Calculated properties

Crystal & Functional & Remark & Result \\
\hline
amorphous Nb81Hf19 oxide & r2SCAN with HSE06's shift & a learned potential made the glass & calculated Tauc-plot optical bandgap 4.23 eV \\
amorphous Si76Mg24 oxide & r2SCAN with HSE06's shift & a learned potential made the glass & calculated Tauc-plot optical bandgap 6.51 eV; refractive index (633 nm) 1.508 \\